formula  symmetry  system  method  surface energy per unit area [J m-2]
NbW$_{2}$Si$_{6}$  C2/m, No. 12  (001)-oriented surface, 13.5 Å thick  PBE  2.51